Computed values

Gd2Co3Ge5 (C2/c) by r2SCAN meta-GGA -> cell volume per atom 16 Å³/atom
Sr2Au2Bi3 (C2/m) by r2SCAN+rVV10 -> ratio of absorption cross-section to particle volume for a small sphere suspended in water at wavelengths of 400 to 700 nm 16 μm²/μm³, ratio of absorption cross-section to particle volume for a small sphere suspended in water at wavelengths of 700 to 1350 nm 4.8 μm²/μm³
CaCuAu4Ga2 (R-3m) by r2SCAN meta-GGA -> number of electrons in occupied 4p states per Ga atom 2.6, normalized first moment of the occupied Ga 4p projected density of states about E_F -3.59 eV
Hf2PtZn (Amm2) by r2SCAN meta-GGA -> spectral reflectance R(λ) at 450 nm 44 %, spectral reflectance R(λ) at 550 nm 57 %, spectral reflectance R(λ) at 633 nm 55 %, spectral reflectance R(λ) at 650 nm 54 %